Computed values

Zr4S5O3 [No. 6] by SevenNet-l3i5 (machine-learned potential) (remark: doubtful: the cell and its end members may not have kept one structure) => mixing energy relative to ZrO2 and ZrS2 in the Pnma structure 86.57 meV per atom
Zr2S3O [Pmc21] by r²SCAN (remark: doubtful: the cell and its end members may not have kept one structure) => mixing energy relative to ZrO2 and ZrS2 in the Pnma structure 48.37 meV per atom